Calculations on orthorhombic Fe-Ru-Al compound FeRu₃Al₈ [Immm] with r2SCAN yield an average bond length from Fe to its 14 closest atoms of 2.746 angstrom.